DFT results

BiPd9Fe2 (space group P4/mmm) by r²SCAN -> volume 15 Å³/atom
BaHgAsF (space group P4/nmm) by PET-MAD-S 1.6 (machine-learned potential) -> volume 24 Å³/atom